First-principles data

Within DFT (PBE), the Nb-Au compound NbAu (P4/mmm) is found to have an atomic volume of 18 Å3/atom.

Within PET-MAD-S 1.6 (machine-learned potential), Ru9Pt (P-6m2) is found to have an atomic volume of 14 Å3/atom.

Within MACE-MPA-0 (machine-learned potential), HfN2OZr (Cm) (ε_biax = +1.5% in the (010) plane) is found to have an E(ε) − E(0) of 6.129 meV atom⁻¹ and an average in-plane stress (tensile positive) of 5.270 GPa.

Within DFT (r2SCAN), As2In5P3 (Cm) is found to have a cell length a of 14.04 Å, a lattice parameter b of 4.234 Å, a c of 10.37 Å, a mass density of 5.061 g/cm3, a nearest-neighbor distance averaged over all atoms of 2.574 Å and an angle β between the conventional lattice vectors a and c of 119.5 °.